Computed values

1. cubic K2GaBO4 (space group F-43m): PBEsol mean electron effective mass 0.43 electron masses
2. WSSe (space group P-3m1): PBE+D3(BJ) lowest optical phonon at the zone centre (negative if imaginary) 27.78 cm⁻¹
3. tetragonal HfSn3S8 (space group I-42m): PBEsol volume 21.1 Å³ per atom
4. monoclinic HfTa2NbC4 (space group P2/m): PET-OMAD-S (machine-learned potential) (remark: without LO-TO splitting) highest zone-center phonon frequency 711 cm⁻¹
5. cubic NiTa2 (space group Fm-3m): r2SCAN lowest optical phonon at the zone centre (negative if imaginary) 157.1 cm⁻¹
6. cubic Mn3ZnTe4 (space group P-43m): r2SCAN formation energy -0.56 eV per atom
7. hexagonal CdZn2Te3 (space group P63mc): revPBE volume 32.6 Å³ per atom
8. cubic ordered Cd0.5Mg0.5Ga2O4 (space group F-43m), (001) plane strained biaxially by +2%: GFN1-xTB (tight binding) energy relative to the unstrained cell 2.182 meV/atom, mean in-plane stress, positive in tension 1.469 GPa
9. rhombohedral In2GaAuSb4 (space group R3m): PET-OMat-S (machine-learned potential) shear modulus (Hill average) 11.59 GPa, Young's modulus (Hill average) 31.80 GPa, elastic constant C11 61.10 GPa, elastic constant C12 31.05 GPa, elastic constant C13 31.09 GPa, elastic constant C33 63.50 GPa
10. monoclinic CoBiTe (space group P2/m): PBE lattice constant a 5.523 Å, lattice constant b 3.852 Å, lattice constant c 6.422 Å, density 9.632 g/cm³, mean distance to the nearest neighbour 2.584 Å, β of the conventional cell 93.56 °
11. orthorhombic Rb2Pd3Te4 (space group Fddd), using the Rb2Pd3Se4 cell parameters: LAK calculated band gap 0.24 eV
12. tetragonal VFe3N (space group P4/mmm), (110) plane strained biaxially by -1.5%: LDA net magnetic moment 0.53 μB per atom
13. cubic ordered K0.5Rb0.5Au (space group Fm-3m): PET-OMAD-S (machine-learned potential) shear modulus (Hill average) 8.77 GPa, Young's modulus (Hill average) 22.61 GPa, elastic constant C11 25.81 GPa, elastic constant C12 13.82 GPa, elastic constant C44 11.32 GPa, Poisson's ratio (Hill average) 0.288
14. Mg2Zr3O8 (space group P63mc): r²SCAN+rVV10 (remark: doubtful: it includes the strain energy of another functional's geometry) formation energy -3.46 eV per atom
15. hexagonal ScRuGe (space group P-62m): LAK volume 16.7 Å³ per atom
16. trigonal Mo3ReS4Se4 (space group P3m1), (0001) plane strained biaxially by -1%: LDA density of states within about 0.4 eV of the Fermi level 0.245 states/eV per atom